NaAgClI in P4/mmm
functional: WC
remark: doubtful: the gap is so narrow that the bands may be crossed or inverted
computed Eg (direct): 2.752 eV